Calculated properties

| Compound | Space group | System | Theory | Remark | Result |
|---|---|---|---|---|---|
| Co2Cu | P2/m | (001) surface, 6.1 Å film | r²SCAN+rVV10 | - | mean density of states in a window of roughly ±0.2 eV centred on EF 0.696 states/eV per atom; spin polarisation in the vicinity of the Fermi level -59.27 %; highest spin moment of any atom 1.963 μB |
| In | - | thin film exposing the (0001) face, around 14 angstroms thick, outermost indium swapped out for silver | r²SCAN | doubtful | mean density of states in a window of roughly ±0.2 eV centred on EF 0.328 states/eV per atom |
| Ta2MoCo9 (0001) | R-3m | 18.4 Å thin film | GGA-PBE | - | mean density of states in a window of roughly ±0.2 eV centred on EF 1.143 states/eV per atom |
| Zr2CN (11-20) | R-3m | 9.8 Å thin film | WC | - | mean density of states in a window of roughly ±0.2 eV centred on EF 0.396 states/eV per atom |
| TaMo3N4 (10-10) | P-3m1 | 4.9 Å thin film | WC | - | mean density of states in a window of roughly ±0.2 eV centred on EF 0.464 states/eV per atom |
| ScV2N2Br (11-20) | P-6m2 | 9.4 Å thin film | GGA-PBE | - | mean density of states in a window of roughly ±0.2 eV centred on EF 0.685 states/eV per atom |
| monoclinic Ni3Se4 (110) | - | 10.4 Å thin film | GGA-PBEsol | - | mean density of states in a window of roughly ±0.2 eV centred on EF 0.604 states/eV per atom |
| PtCu6 | C2/m | (100) surface, 12.9 Å film | GGA-PBEsol | - | mean density of states in a window of roughly ±0.2 eV centred on EF 0.372 states/eV per atom |
| CoCrS2Br2 | Pmm2 | - | rev-vdW-DF2 | doubtful | mean density of states in a window of roughly ±0.2 eV centred on EF 0.204 states/eV per atom; spin polarisation in the vicinity of the Fermi level 34.22 % |
| Mn3Zn2Al | P4/mmm | - | AM05 | - | mean density of states in a window of roughly ±0.2 eV centred on EF 0.751 states/eV per atom; spin polarisation in the vicinity of the Fermi level -49.96 %; highest spin moment of any atom 3.076 μB |
| Pt2SSe2Te (010) | Cm | 7.6 Å thin film | GGA-PBE | - | mean density of states in a window of roughly ±0.2 eV centred on EF 0.548 states/eV per atom |
| TiWC2 (11-20) | R-3m | 4.5 Å thin film | r²SCAN+rVV10 | - | mean density of states in a window of roughly ±0.2 eV centred on EF 0.431 states/eV per atom |